At the r²SCAN + SOC level, orthorhombic Mo2BC in Cmcm, No. 63 (r²SCAN geometry, c < a < b setting) (remark: the lattice has imaginary phonons at 295 K in one or more functionals) shows a G/A (ballistic) across (111) of 0.753 ×10¹⁵ S/m². According to HSE06, rock-salt ScP (r2SCAN lattice parameters and atomic positions) has a G/A (ballistic) across (001) of 0.119 ×10¹⁵ S/m², a G/A (ballistic) across (110) of 0.122 ×10¹⁵ S/m² and a G/A (ballistic) across (111) of 0.124 ×10¹⁵ S/m². At the PBEsol level, RhTe in P63/mmc (remark: not checked against measurements) shows a G/A (ballistic) across (0001) of 0.934 ×10¹⁵ S/m², a G/A (ballistic) across (10-10) of 0.707 ×10¹⁵ S/m², a G/A (ballistic) across (11-20) of 0.722 ×10¹⁵ S/m², a G/A (ballistic) across (10-11) of 0.754 ×10¹⁵ S/m² and a direction-averaged specific Sharvin conductance of 0.768 ×10¹⁵ S/m². According to PBEsol, tetragonal Zr2Cd in I4/mmm, No. 139 (r2SCAN lattice parameters and atomic positions) has a G/A (ballistic) across (001) of 0.464 ×10¹⁵ S/m², a G/A (ballistic) across (100) of 0.602 ×10¹⁵ S/m², a G/A (ballistic) across (110) of 0.604 ×10¹⁵ S/m², a G/A (ballistic) across (101) of 0.601 ×10¹⁵ S/m² and a G/A (ballistic) across (111) of 0.606 ×10¹⁵ S/m². According to PBEsol, NbIr in Pmma (r2SCAN structure, axes b < c < a) has a G/A (ballistic) across (111) of 1.01 ×10¹⁵ S/m². At the LAK level, HfMo2 in Fd-3m (r2SCAN structure) shows a G/A (ballistic) across (001) of 0.600 ×10¹⁵ S/m², a G/A (ballistic) across (110) of 0.606 ×10¹⁵ S/m² and a G/A (ballistic) across (111) of 0.594 ×10¹⁵ S/m². According to r²SCAN + SOC, cubic Sc4Ir7Ge6 in Im-3m, No. 229 (r2SCAN lattice parameters and atomic positions) has a G/A (ballistic) across (001) of 0.274 ×10¹⁵ S/m², a G/A (ballistic) across (110) of 0.296 ×10¹⁵ S/m² and a G/A (ballistic) across (111) of 0.304 ×10¹⁵ S/m². At the HSE06 level, orthorhombic LiLaGe2 in Pnma, No. 62 (r2SCAN-relaxed structure, b < a < c) shows a G/A (ballistic) across (111) of 0.186 ×10¹⁵ S/m². At the r2SCAN level, cubic HgTl in Pm-3m, No. 221 (r2SCAN lattice parameters and atomic positions) shows a G/A (ballistic) across (001) of 0.807 ×10¹⁵ S/m², a G/A (ballistic) across (110) of 0.843 ×10¹⁵ S/m² and a G/A (ballistic) across (111) of 0.843 ×10¹⁵ S/m². At the HSE06 level, thiospinel NiCo2S4 (r2SCAN lattice parameters and atomic positions) shows a G/A (ballistic) across (001) of 0.349 ×10¹⁵ S/m², a G/A (ballistic) across (110) of 0.379 ×10¹⁵ S/m² and a G/A (ballistic) across (111) of 0.393 ×10¹⁵ S/m². According to HSE06, tetragonal SrAu2Sn2 in P4/nmm, No. 129 (r2SCAN lattice parameters and atomic positions) has a G/A (ballistic) across (001) of 0.358 ×10¹⁵ S/m², a G/A (ballistic) across (100) of 0.515 ×10¹⁵ S/m², a G/A (ballistic) across (110) of 0.501 ×10¹⁵ S/m², a G/A (ballistic) across (101) of 0.507 ×10¹⁵ S/m² and a G/A (ballistic) across (111) of 0.496 ×10¹⁵ S/m². According to PBEsol, SrPb in Cmcm (r2SCAN structure, axes c < a < b) has a G/A (ballistic) across (111) of 0.257 ×10¹⁵ S/m². At the r2SCAN level, orthorhombic Ba in Cmcm, No. 63 (r2SCAN-relaxed structure, a < c < b) (remark: the structure isn't fully relaxed; the lattice has imaginary phonons at 295 K in one or more functionals) shows a G/A (ballistic) across (001) of 0.225 ×10¹⁵ S/m², a G/A (ballistic) across (100) of 0.227 ×10¹⁵ S/m², a G/A (ballistic) across (010) of 0.215 ×10¹⁵ S/m², a G/A (ballistic) across (110) of 0.226 ×10¹⁵ S/m², a G/A (ballistic) across (101) of 0.238 ×10¹⁵ S/m² and a G/A (ballistic) across (011) of 0.234 ×10¹⁵ S/m². According to LAK, orthorhombic Ba3Al2Sn2 in Immm, No. 71 (r2SCAN-optimized geometry with lattice parameters a < b < c) has a G/A (ballistic) across (111) of 0.177 ×10¹⁵ S/m². At the r2SCAN level, hexagonal AlB2 in P6/mmm, No. 191 (r2SCAN lattice parameters and atomic positions) shows a G/A (ballistic) across (0001) of 1.02 ×10¹⁵ S/m², a G/A (ballistic) across (10-10) of 0.744 ×10¹⁵ S/m², a G/A (ballistic) across (11-20) of 0.708 ×10¹⁵ S/m² and a G/A (ballistic) across (10-11) of 0.823 ×10¹⁵ S/m². At the r2SCAN level, tetragonal LaIrSi3 in I4mm, No. 107 (r2SCAN lattice parameters and atomic positions) shows a G/A (ballistic) across (001) of 0.385 ×10¹⁵ S/m², a G/A (ballistic) across (100) of 0.376 ×10¹⁵ S/m², a G/A (ballistic) across (110) of 0.385 ×10¹⁵ S/m², a G/A (ballistic) across (101) of 0.393 ×10¹⁵ S/m² and a G/A (ballistic) across (111) of 0.385 ×10¹⁵ S/m².